Computed values

compound & space group & system & measured & method & remark & result \\
\hline
3R-MoSe2 & R3m & sheet, 2 layers & - & rev-vdW-DF2 & - & electron affinity 4.1 eV \\
C2 Ge1 Si2 Sn1 & I-4m2, #119 & (100) surface plane, 3.5 Å thin film & - & r²SCAN & - & computed band gap 0.3 eV \\
beta-Si3N4 & - & (0001) surface plane, 7.3 Å thin film & - & rev-vdW-DF2 & - & ionization potential 6.1 eV \\
CsKSe & F-43m & - & - & PBEsol & - & bulk modulus 15 GPa \\
Ag3 Co1 & Pm-3m, #221 & - & - & PBE & not the ground state & net moment 0.4 μB per atom \\
In2SeS & R3m & sheet, 2 layers & - & HSE06@PBE & doubtful & ionization potential 6.5 eV \\
Al2 Mg1 O6 Si1 & P-3m1, #164 & neutral magnesium antisite on the silicon site, 40 atoms per supercell & - & LDA & doubtful: the moment doesn't fit the electron count, so bands are partly filled on this k-mesh & net spin moment of the cell 1.351 μB; largest spin moment on one atom 0.173 μB \\
L10 NiZn & P4/mmm & (110) surface, 11.5 Å film & - & LDA & - & work function 4.8 eV \\
TeO3 & R-3c & - & formation enthalpy -348 kJ/mol (298 K) & PBE+D4 & doubtful: it includes the strain energy of another functional's geometry & energy of formation -0.5 eV per atom \\
Cd1 Pb1 & P-6m2, #187 & (11-20) surface plane, 6.8 Å thin film & - & PW91 & - & work function 3.5 eV \\
CsRbPdBiAs & Amm2 & - & - & r²SCAN & doubtful: it includes the strain energy of another functional's geometry & energy of mixing from Cs2PdBiAs and Rb2PdBiAs in the Amm2 structure -1.574 meV/atom \\
Al1 As2 B1 In1 P1 & C222_1, #20 & - & - & PBE & - & volume 21 Å³ per atom \\
Al1 Ga3 N4 & P-43m, #215 & - & - & r²SCAN & - & volume 11 Å³ per atom \\
Zn2STe & P3m1 & (11-20) surface, 4.0 Å film & bulk ZnS0.5Te0.5 (alloy): band gap 2.36 eV & HSE06 & - & computed band gap 3.9 eV \\
Cd1 Se1 Te1 Zn1 & R3m, #160 & (11-20) surface plane, 10.5 Å thin film & - & PET-OMat-S (machine-learned potential) & - & surface energy 0.1 J/m² \\
Pd & Fm-3m & (111) surface, 13.7 Å film & - & revPBE & - & density of states within about 0.2 eV of the Fermi level 2.315 states/eV per atom \\